We ran r2SCAN on B2NP (space group R3m) (+0.75% biaxial strain in the (0001) plane) and found that its lattice parameter along the a axis is 2.937 Å, its lattice constant c is 28.49 Å, its density ρ is 3.117 g cm⁻³, its avg. NN distance rNN is 1.692 Å, its shortest bond length from N to its first coordination sphere is 1.533 Å and its maximum distance from N to its first-shell neighbors is 1.770 Å.

When Ag1 Sc1 Si1 (space group P-6m2) is calculated with vdW-DF3-opt1, the E_f is -0.49 eV atom⁻¹.

When Fe4Al3 (space group I4/mmm) (+1.5% uniaxial strain along [001]) is calculated with LDA, the average DOS within approximately ±0.2 eV of the Fermi level is 0.736 states/eV per atom, the spin polarization near the Fermi level is -15.78 % and the maximum local spin moment is 2.063 μB.

We ran PBEsol on ordered Ga0.5Al1.5AsBi (space group Cm) and found that its incompressibility is 54 GPa.